Simulation summary

DFT (r2SCAN) gives Li6BN3 (No. 47) a heat of formation of -0.72 eV atom⁻¹.
DFT (PBE) gives the lithium strontium phosphide LiSrP (No. 194) a volume per atom of 22.3 Å³ per atom.
hybrid DFT (HSE06) gives BiTaO3Se (No. 11) a computed E_gap of 2.04 eV.
DFT (r2SCAN) gives MnCoNiAs (P4/nmm) a net spin moment of 1.42 μ_B/atom.
DFT (r2SCAN) predicts that Sr2CuTaO6 (I4/m) has a computed smallest direct band-gap energy Eg,dir of 1.30 eV.
DFT (r2SCAN) gives Ru2B9N9 (No. 160) a heat of formation of -1.05 eV atom⁻¹.
r2SCAN+rVV10 predicts that kesterite Ag2CdSnSe4 has a volume per atom of 27.6 Å³ per atom.
r2SCAN+U gives the nickel cobalt manganese fluoride NiCoMnF6 (No. 163) a crystal density of 4.54 g/cm3 and a signed distance to the hull of all other phases (positive above) of 43 meV per atom.
DFT (r2SCAN) predicts that the cerium magnesium silicide CeMg2Si2 (No. 123) has a crystal density of 3.88 g/cm3, a signed distance to the hull of all other phases (positive above) of -9 meV per atom, an E_coh of 3.82 eV atom⁻¹ and an electronic density of states at the Fermi level N(EF) of 0.82 per eV per atom.
DFT (r2SCAN) predicts that the terbium ruthenium aluminum germanide TbRuAl4Ge2 (No. 166) (remark: 4f moments left out) has a net spin moment of 0.00 μ_B/atom.
DD-r2SCANH with spin-orbit coupling predicts that Na3AuO2 (P42/mnm) has a computed E_gap of 4.25 eV.
hybrid DFT (HSE06) gives K2SiP2 (No. 72) a heat of formation of -0.55 eV atom⁻¹.
DFT (r2SCAN) gives K3La3Te2S4 (No. 166) a net spin moment of 0.00 μ_B/atom.
DFT (r2SCAN) predicts that the manganese iron cobalt silicide Mn5Fe4Co6Si5 (No. 82) has a maximum local magnetic moment of 2.87 μ_B, a saturation magnetic polarisation Js of 1.13 T, an unsigned degree of spin polarisation at EF of 100 % and an energetic preference for ferromagnetism over the lowest-lying alternative ordering of 35 meV per magnetic atom.
hybrid DFT (HSE06) gives the lead cadmium fluoride Pb2CdF6 (No. 164) a computed E_gap of 5.04 eV.
hybrid DFT (HSE06) gives CsCaCl3 (P63/mmc) a computed smallest direct band-gap energy Eg,dir of 6.70 eV.
DFT (r2SCAN) predicts that the lithium mercury sulfide Li6Hg2S5 (No. 42) has a crystal density of 3.62 g/cm3 and an E_coh of 3.03 eV atom⁻¹.
hybrid DFT (HSE06) gives the cesium ruthenium fluoride CsRuF3 (No. 123) a heat of formation of -1.98 eV atom⁻¹.
r2SCAN+rVV10 predicts that Hg6B8O15 (No. 13) has a crystal density of 6.80 g/cm3, a signed distance to the hull of all other phases (positive above) of 29 meV per atom and an E_coh of 5.23 eV atom⁻¹.
DFT (r2SCAN) gives hexagonal antiperovskite LiBa3N a heat of formation of -0.38 eV atom⁻¹.
DFT (r2SCAN) predicts that CaCu4As2 (R-3m) has a heat of formation of -0.41 eV atom⁻¹.
r2SCAN+D4 predicts that Ge2Te (No. 164) has a heat of formation of 0.05 eV atom⁻¹.
r2SCAN+rVV10 gives ordered AgIn0.5Al0.5Se2 (No. 7) a crystal density of 5.39 g/cm3, a signed distance to the hull of all other phases (positive above) of 3 meV per atom and an E_coh of 3.54 eV atom⁻¹.
r2SCAN+rVV10 gives ordered K0.5Na0.5PdS2 (No. 11) a crystal density of 4.00 g/cm3 and an E_coh of 3.67 eV atom⁻¹.
HSEsol predicts that CaCu2TeBr2 (No. 164) has a volume per atom of 27.4 Å³ per atom.
DFT (PBE) predicts that the Eu-Ir-Ga compound EuIrGa2 (No. 63) has a volume per atom of 20.2 Å³ per atom.
r2SCAN+rVV10 predicts that K3BP2 (No. 15) has a heat of formation of -0.54 eV atom⁻¹.
DFT (r2SCAN) predicts that NH4Cu2F5 (No. 9) has a net spin moment of 0.00 μ_B/atom.
r2SCAN+rVV10 gives FrAgAt2 (No. 140) a crystal density of 7.30 g/cm3 and a signed distance to the hull of all other phases (positive above) of 21 meV per atom.
r2SCAN+rVV10 gives full-Heusler Ba2HgPb a crystal density of 7.62 g/cm3, a signed distance to the hull of all other phases (positive above) of -44 meV per atom, an E_coh of 2.82 eV atom⁻¹ and an electronic density of states at the Fermi level N(EF) of 0.04 per eV per atom.
DFT (r2SCAN) gives the copper mercury sulfide Cu2HgS2 (No. 5) a heat of formation of -0.20 eV atom⁻¹.
r2SCAN+U fit to orders, mean field predicts that KPbFe2O3F3 (Pc) (transition: Néel) has a Néel temperature in the mean-field approximation from a fit to the energies of magnetic configurations of 1074 K.